Task: estimate the r2SCAN meta-GGA result for Hf2TiNi3PdAs4 [Pm].
Answer: D(E_F) 0.16 per eV per atom

Q: What does r2SCAN meta-GGA give for BaAc2Tl3 [P4/mmm, no. 123]?
A: The D(E_F) is 0.74 per eV per atom.

Q: What does r2SCAN meta-GGA give for LaPtIn [P-62m]?
A: The D(E_F) is 0.79 per eV per atom.

Task: estimate the r2SCAN meta-GGA result for Y5Pd2Te [I4/mcm, no. 140].
Answer: D(E_F) 0.78 per eV per atom

Q: What does r2SCAN meta-GGA give for NbIr8 [I4/mmm, no. 139]?
A: The D(E_F) is 0.76 per eV per atom.

Task: estimate the r2SCAN meta-GGA result for Sc5Rh3 [Cmmm, no. 65].
Answer: D(E_F) 0.34 per eV per atom

Task: estimate the r2SCAN meta-GGA result for SrMg5Au2 [Immm, no. 71].
Answer: D(E_F) 0.48 per eV per atom

Task: estimate the r2SCAN meta-GGA result for V6CN3 [R3, no. 146].
Answer: D(E_F) 0.43 per eV per atom

Task: estimate the r2SCAN meta-GGA result for Sc3Sn5 [Fddd, no. 70].
Answer: D(E_F) 0.45 per eV per atom

Q: What does r2SCAN meta-GGA give for Ta4SiP [P4/mcc]?
A: The D(E_F) is 0.59 per eV per atom.

Q: What does r2SCAN meta-GGA give for HfZr2Se4 [C2/m, no. 12]?
A: The D(E_F) is 0.38 per eV per atom.

Q: What does r2SCAN meta-GGA give for La10Sn3Bi3 [P-62m, no. 189]?
A: The D(E_F) is 0.59 per eV per atom.

Q: What does r2SCAN meta-GGA give for Mg2NiIn2 [I41/amd]?
A: The D(E_F) is 0.44 per eV per atom.

Q: What does r2SCAN meta-GGA give for BaSr19 [P4/mmm]?
A: The D(E_F) is 0.73 per eV per atom.

Task: estimate the r2SCAN meta-GGA result for Hf2Pd4Au3 [C2/m, no. 12].
Answer: D(E_F) 0.40 per eV per atom

Task: estimate the r2SCAN meta-GGA result for Zr6FeAl2H10 [P-62c, no. 190].
Answer: D(E_F) 0.28 per eV per atom